Computed values

Sn$_{2}$CoZr$_{6}$ (#189) | HSE06 | density of states within about 0.4 eV of the Fermi level 0.754 states/eV per atom
NiB (#141), (1 1 0) slab, film 5.2 angstroms in thickness | HSEsol | density of states within about 0.2 eV of the Fermi level 0.219 states/eV per atom
Zn$_{2}$HgS$_{2}$Se (#160), (11-20) slab, film 3.9 angstroms in thickness | HISS | ionization potential 6.93 eV
SnPd$_{4}$BaP$_{2}$ (#123), neutral P on the Pd site, 32-atom simulation cell | r²SCAN+SOC | density of states within about 0.4 eV of the Fermi level 0.486 states/eV per atom